DFT results

r2SCAN+D3(BJ)-ATM gives a neutral O interstitial defect in Rh3Cu [C2/m, #12] (32 atoms per supercell) a density of states within about 0.4 eV of the Fermi energy of 1.228 states/eV per atom.